DFT results

- lithium niobate-type magnesium metatitanate: r2SCAN theoretical density 3.93 g/cc, formation energy ΔE<sub>cp</sub> relative to the most competing phases 21 meV/atom, E<sub>coh</sub> 6.20 eV atom⁻¹; vs measured: MgTiO3 (rhombohedral, R-3): density 3.84 g/cm³
- manganese scandium oxide (MnSc<sub>2</sub>O<sub>4</sub>) (space group Fd-3m): r2SCAN+U theoretical density 4.01 g/cc, formation energy ΔE<sub>cp</sub> relative to the most competing phases 0 meV/atom
- Sc<sub>5</sub>CCl<sub>8</sub> (space group C2/m): r2SCAN theoretical density 2.94 g/cc, formation energy ΔE<sub>cp</sub> relative to the most competing phases 5 meV/atom, E<sub>coh</sub> 4.83 eV atom⁻¹, DOS at the Fermi level 0.31 per eV per atom
- FeSi-type ZrSb: r2SCAN+rVV10 theoretical density 7.83 g/cc, formation energy ΔE<sub>cp</sub> relative to the most competing phases -43 meV/atom, E<sub>coh</sub> 5.22 eV atom⁻¹, DOS at the Fermi level 0.43 per eV per atom
- Sc-Pd-In compound Sc<sub>4</sub>Pd<sub>2</sub>In<sub>5</sub> (space group Pbam), spin-unpolarized: r2SCAN theoretical density 6.89 g/cc, E<sub>coh</sub> 3.94 eV atom⁻¹, DOS at the Fermi level 0.564 per eV per atom
- samarium technetium silicide (Sm<sub>2</sub>Tc<sub>3</sub>Si<sub>4</sub>) (space group P-1): r2SCAN theoretical density 7.85 g/cc, formation energy ΔE<sub>cp</sub> relative to the most competing phases 26 meV/atom, DOS at the Fermi level 0.35 per eV per atom
- ordered Zr<sub>0.25</sub>Ti<sub>0.75</sub>N (space group Pm-3m): r2SCAN theoretical density 5.89 g/cc, formation energy ΔE<sub>cp</sub> relative to the most competing phases 74 meV/atom, E<sub>coh</sub> 6.73 eV atom⁻¹, DOS at the Fermi level 0.41 per eV per atom
- calcium ruthenium iridium oxide (Ca<sub>2</sub>RuIrO<sub>6</sub>) (space group C2/m): r2SCAN theoretical density 6.94 g/cc, formation energy ΔE<sub>cp</sub> relative to the most competing phases 6 meV/atom, E<sub>coh</sub> 5.44 eV atom⁻¹
- ordered HgSe<sub>0.25</sub>S<sub>0.75</sub> (space group Pmn2<sub>1</sub>): r2SCAN+rVV10 theoretical density 7.68 g/cc, formation energy ΔE<sub>cp</sub> relative to the most competing phases 42 meV/atom, E<sub>coh</sub> 2.07 eV atom⁻¹
- K-Ag-Au compound K<sub>2</sub>AgAu (space group Cmcm): r2SCAN theoretical density 5.28 g/cc, formation energy ΔE<sub>cp</sub> relative to the most competing phases 6 meV/atom, E<sub>coh</sub> 2.17 eV atom⁻¹, DOS at the Fermi level 0.20 per eV per atom
- cubic titanium trialuminide: r2SCAN theoretical density 3.45 g/cc, formation energy ΔE<sub>cp</sub> relative to the most competing phases 33 meV/atom, E<sub>coh</sub> 4.27 eV atom⁻¹, DOS at the Fermi level 0.55 per eV per atom; vs measured: TiAl3 (I4/mmm): density 3.35 g/cm³
- SrZnBi2 (space group I4/mmm): r2SCAN theoretical density 7.90 g/cc, formation energy ΔE<sub>cp</sub> relative to the most competing phases 13 meV/atom, E<sub>coh</sub> 2.49 eV atom⁻¹, DOS at the Fermi level 0.16 per eV per atom
- AcIr2Al5 (space group Immm): r2SCAN+rVV10 theoretical density 8.17 g/cc, formation energy ΔE<sub>cp</sub> relative to the most competing phases -19 meV/atom, E<sub>coh</sub> 5.54 eV atom⁻¹, DOS at the Fermi level 0.40 per eV per atom
- Nb-W compound Nb<sub>2</sub>W<sub>3</sub> (space group I4/mmm): r2SCAN+rVV10 theoretical density 14.83 g/cc, formation energy ΔE<sub>cp</sub> relative to the most competing phases 8 meV/atom, E<sub>coh</sub> 7.80 eV atom⁻¹, DOS at the Fermi level 0.47 per eV per atom
- calcium silver tantalum oxide (Ca<sub>2</sub>AgTaO<sub>6</sub>) (space group P2<sub>1</sub>/m): r2SCAN theoretical density 5.99 g/cc, formation energy ΔE<sub>cp</sub> relative to the most competing phases 62 meV/atom, E<sub>coh</sub> 5.68 eV atom⁻¹
- lead niobium oxide (PbNb<sub>8</sub>O<sub>14</sub>) (space group Pbam): r2SCAN theoretical density 6.86 g/cc, formation energy ΔE<sub>cp</sub> relative to the most competing phases 17 meV/atom, E<sub>coh</sub> 6.65 eV atom⁻¹